Simulation summary

tetragonal Ca1 Co1 Sb2 (P4/nmm, No. 129), at 6 GPa
functional: DFT-PBEsol
change in volume: -8.613 %